* GaYN2 [P-4m2], under uniaxial strain of -0.75% in the [001] direction: PBE average electron effective mass 0.21 m₀
* Al5Ga2As7 [C2], C2 configuration, 48% heteroatomic pairs: PBEsol (remark: doubtful) average electron effective mass 0.32 m₀
* GeSiO4 [P-6m2]: PBE average electron effective mass 0.51 m₀
* silver carbonate [P63/mmc]: r2SCAN average electron effective mass 0.52 m₀
* GaIn2Y3N6 [P4mm]: r2SCAN average electron effective mass 0.15 m₀
* AlBP2 [P-6m2]: rVV10 (remark: doubtful: the gap is so narrow that the bands may be inverted) average electron effective mass 0.16 m₀
* GeSi3O8 [C2/m], biaxial ε_∥ = -0.5%, (001) plane: PBEsol average electron effective mass 0.45 m₀
* hexagonal delafossite copper scandium oxide, biaxial ε_∥ = -3%, (0001) plane: GLLB-SC average electron effective mass 0.73 m₀
* hafnium titanate [Pmc21], biaxial ε_∥ = -1.5%, (100) plane: AM05 average electron effective mass 1.44 m₀
* Li2TaNbO6 [R3], +2.4% biaxial strain in the (0001) plane, other dimensions held: LAK (remark: doubtful) average electron effective mass 1.74 m₀
* SrCO3 [Pnma]: SCAN average electron effective mass 0.59 m₀
* WMoO6 [Pm], +1% biaxial strain in the (001) plane: rev-vdW-DF2 (remark: doubtful) average electron effective mass 0.86 m₀